Computed values

PBEsol gives a substitutional Rh impurity at the Fe site in FeK$_{2}$C$_{4}$O$_{4}$ in Fddd (1/4 substitution) a net spin magnetic moment per cell of 1 Bohr magnetons and a maximum spin magnetic moment on a single atom of 0.051 Bohr magnetons.

r²SCAN gives a neutral vacant In site (site 4 of 4) in In$_{7}$NP$_{6}$ in Imm2 (28-atom simulation cell) (remark: doubtful: the moment doesn't fit the electron count, so bands are partly filled on this k-mesh) a net spin magnetic moment per cell of 1.11 Bohr magnetons and a maximum spin magnetic moment on a single atom of 0.528 Bohr magnetons.

r²SCAN gives a substitutional Li impurity at the Ge site in ZrGeO$_{4}$ in I4$_{1}$/a (1/10 substitution) a net spin magnetic moment per cell of 3 Bohr magnetons and a maximum spin magnetic moment on a single atom of 0.519 Bohr magnetons.

r2SCAN+D3(BJ)-ATM gives Ge substituting for P in SrTiP2O8 in C2/c (1 in 8) a net spin magnetic moment per cell of 1 Bohr magnetons and a maximum spin magnetic moment on a single atom of 0.725 Bohr magnetons.

r2SCAN+rVV10 predicts that a neutral Cu interstitial in MoBr3 in Pmmn (32-atom cell) (remark: doubtful) has a net spin magnetic moment per cell of 0.021 Bohr magnetons and a maximum spin magnetic moment on a single atom of 2.125 Bohr magnetons.

TM predicts that a substitutional Bi impurity at the Cu site in delafossite AlCuO$_{2}$ in R$\bar{3}$m (1/13 substitution) has a net spin magnetic moment per cell of 2 Bohr magnetons and a maximum spin magnetic moment on a single atom of 0.417 Bohr magnetons.

PBEsol predicts that a neutral vacant As site in KAs$_{4}$O$_{6}$Br in P6/mmm (36-atom simulation cell) (remark: doubtful: the cell isn't fully relaxed) has a net spin magnetic moment per cell of 1 Bohr magnetons and a maximum spin magnetic moment on a single atom of 0.276 Bohr magnetons.

HSE06 gives a substitutional Sn impurity at the Pd site in Pd$_{3}$V in Pm$\bar{3}$m (1/24 substitution) (remark: not the ground state; doubtful) a net spin magnetic moment per cell of 15.96 Bohr magnetons.